{"compound": "BaHfSi3O9", "space_group": "P-6c2, No. 188", "system": "+1.6% biaxial strain parallel to (0001), zero out-of-plane strain", "method": "BLYP", "remark": "doubtful", "hole effective mass (harmonic mean over directions) [mₑ]": 2.843}
{"compound": "SnSi2O6", "space_group": "C2, No. 5", "method": "LDA", "calculated minimum vertical band gap [eV]": 3.551}